First-principles data

When Nb2SeS3 (P3m1) is calculated with r2SCAN+rVV10, the reflectance at 450 nm is 37 %, the reflectance at 550 nm is 31 %, the reflectance at 633 nm is 31 % and the reflectance at 650 nm is 31 %.
When Ca2Zn5Si (Cmcm) is calculated with r²SCAN, the reflectance at 450 nm is 56 %, the reflectance at 550 nm is 59 %, the reflectance at 633 nm is 56 % and the reflectance at 650 nm is 57 %.
When orthorhombic Cu6Zn5 (Immm, no. 71) is calculated with r²SCAN, the reflectance at 450 nm is 53 %, the reflectance at 550 nm is 71 %, the reflectance at 633 nm is 80 % and the reflectance at 650 nm is 81 %.
We ran r²SCAN on La2Rh2H5 (Imma) and found that its reflectance at 450 nm is 31 %, its reflectance at 550 nm is 29 %, its reflectance at 633 nm is 36 % and its reflectance at 650 nm is 38 %.
We ran r²SCAN on rhombohedral Ca2Mg3Al (R-3m, no. 166) and found that its reflectance at 450 nm is 57 %, its reflectance at 550 nm is 72 %, its reflectance at 633 nm is 78 % and its reflectance at 650 nm is 77 %.
We ran r²SCAN on orthorhombic LaSc2Ga4 (Immm, no. 71) and found that its reflectance at 450 nm is 42 %, its reflectance at 550 nm is 46 %, its reflectance at 633 nm is 49 % and its reflectance at 650 nm is 50 %.
When tetragonal ScCoNiSi2 (I-4m2, no. 119) is calculated with r²SCAN, the reflectance at 450 nm is 40 %, the reflectance at 550 nm is 38 %, the reflectance at 633 nm is 48 % and the reflectance at 650 nm is 50 %.
When tetragonal Sr2NiSbN (P4/mmm, no. 123) is calculated with r²SCAN, the reflectance at 450 nm is 34 %, the reflectance at 550 nm is 45 %, the reflectance at 633 nm is 46 % and the reflectance at 650 nm is 47 %.
We ran r²SCAN on tetragonal CaHf4Pd5 (P4/mmm, no. 123) and found that its reflectance at 450 nm is 33 %, its reflectance at 550 nm is 49 %, its reflectance at 633 nm is 60 % and its reflectance at 650 nm is 62 %.
We ran r²SCAN on monoclinic La2Ru2Ga (C2/c, no. 15) and found that its reflectance at 450 nm is 57 %, its reflectance at 550 nm is 56 %, its reflectance at 633 nm is 55 % and its reflectance at 650 nm is 55 %.
We ran r²SCAN on tetragonal CaCo2As2 (I4/mmm, no. 139) and found that its reflectance at 450 nm is 36 %, its reflectance at 550 nm is 48 %, its reflectance at 633 nm is 50 % and its reflectance at 650 nm is 50 %.
We ran r²SCAN on orthorhombic Ni3Pt2Ga8 (Cmmm, no. 65) and found that its reflectance at 450 nm is 48 %, its reflectance at 550 nm is 51 %, its reflectance at 633 nm is 59 % and its reflectance at 650 nm is 62 %.
We ran r²SCAN on tetragonal Sc2PtCu (P4/mmm, no. 123) and found that its reflectance at 450 nm is 26 %, its reflectance at 550 nm is 46 %, its reflectance at 633 nm is 58 % and its reflectance at 650 nm is 59 %.
When orthorhombic VRhIr2 (Amm2, no. 38) is calculated with r²SCAN, the reflectance at 450 nm is 71 %, the reflectance at 550 nm is 68 %, the reflectance at 633 nm is 67 % and the reflectance at 650 nm is 67 %.
When monoclinic Pd8Au2Ge (C2/m, no. 12) is calculated with r²SCAN, the reflectance at 450 nm is 56 %, the reflectance at 550 nm is 62 %, the reflectance at 633 nm is 65 % and the reflectance at 650 nm is 66 %.
When monoclinic Ag2Au4Sn3 (C2/m, no. 12) is calculated with r²SCAN, the reflectance at 450 nm is 63 %, the reflectance at 550 nm is 65 %, the reflectance at 633 nm is 69 % and the reflectance at 650 nm is 70 %.
When Y3Cu4Si2 (C2/m) is calculated with r²SCAN, the reflectance at 450 nm is 34 %, the reflectance at 550 nm is 56 %, the reflectance at 633 nm is 62 % and the reflectance at 650 nm is 64 %.
We ran r²SCAN on tetragonal Fe9ZnSi2 (I4/mmm, no. 139) and found that its reflectance at 450 nm is 52 %, its reflectance at 550 nm is 58 %, its reflectance at 633 nm is 56 % and its reflectance at 650 nm is 55 %.
When tetragonal IrZn3 (I4/mmm, no. 139) is calculated with r²SCAN, the reflectance at 450 nm is 45 %, the reflectance at 550 nm is 49 %, the reflectance at 633 nm is 54 % and the reflectance at 650 nm is 56 %.
When Pd3PtSb2 (Cmc21) is calculated with r²SCAN, the reflectance at 450 nm is 53 %, the reflectance at 550 nm is 56 %, the reflectance at 633 nm is 59 % and the reflectance at 650 nm is 60 %.
When orthorhombic Y2Se5 (Cmcm, no. 63) is calculated with r2SCAN+rVV10, the reflectance at 450 nm is 21 %, the reflectance at 550 nm is 61 %, the reflectance at 633 nm is 66 % and the reflectance at 650 nm is 67 %.
When tetragonal Sr2ZnIn (P4/mmm, no. 123) is calculated with r²SCAN, the reflectance at 450 nm is 63 %, the reflectance at 550 nm is 58 %, the reflectance at 633 nm is 59 % and the reflectance at 650 nm is 59 %.
We ran r²SCAN on Y2PdZn (P4/mmm) and found that its reflectance at 450 nm is 36 %, its reflectance at 550 nm is 45 %, its reflectance at 633 nm is 58 % and its reflectance at 650 nm is 59 %.
We ran r²SCAN on tetragonal Ca2Pd4GeP3 (P-4m2, no. 115) and found that its reflectance at 450 nm is 36 %, its reflectance at 550 nm is 58 %, its reflectance at 633 nm is 64 % and its reflectance at 650 nm is 65 %.
We ran r²SCAN on hexagonal CrRhAs (P-62m, no. 189) and found that its reflectance at 450 nm is 46 %, its reflectance at 550 nm is 50 %, its reflectance at 633 nm is 50 % and its reflectance at 650 nm is 50 %.
When tetragonal Ba2MgAg4Sn3 (P-4m2, no. 115) is calculated with r²SCAN, the reflectance at 450 nm is 44 %, the reflectance at 550 nm is 51 %, the reflectance at 633 nm is 57 % and the reflectance at 650 nm is 58 %.
We ran r²SCAN on Ca5Pd2Sb (I4/mcm) and found that its reflectance at 450 nm is 37 %, its reflectance at 550 nm is 37 %, its reflectance at 633 nm is 42 % and its reflectance at 650 nm is 41 %.
We ran r²SCAN on tetragonal CoNi2 (I41/amd, no. 141) and found that its reflectance at 450 nm is 67 %, its reflectance at 550 nm is 65 %, its reflectance at 633 nm is 68 % and its reflectance at 650 nm is 68 %.
We ran r²SCAN on orthorhombic Ni5AuZn6 (Cmmm, no. 65) and found that its reflectance at 450 nm is 42 %, its reflectance at 550 nm is 54 %, its reflectance at 633 nm is 60 % and its reflectance at 650 nm is 61 %.
We ran r²SCAN on rhombohedral MgSiB (R3m, no. 160) and found that its reflectance at 450 nm is 44 %, its reflectance at 550 nm is 37 %, its reflectance at 633 nm is 29 % and its reflectance at 650 nm is 29 %.
We ran r²SCAN on orthorhombic Sr3Ni4As4 (Immm, no. 71) and found that its reflectance at 450 nm is 36 %, its reflectance at 550 nm is 44 %, its reflectance at 633 nm is 43 % and its reflectance at 650 nm is 45 %.
When orthorhombic Ta12Sn3Sb (Pmmm, no. 47) is calculated with r²SCAN, the reflectance at 450 nm is 52 %, the reflectance at 550 nm is 54 %, the reflectance at 633 nm is 56 % and the reflectance at 650 nm is 57 %.